Computed values

Ta substitution for Co at the Σ11 (113)[1-10] symmetric tilt GB in fluorite CoSi2, area per solute atom of 0.94 nm² / RPBE (remark: not checked against measurements) / impurity segregation energy at the most favourable site with respect to a substitutional lattice site in bulk CoSi2 (negative = exothermic) -1.59 eV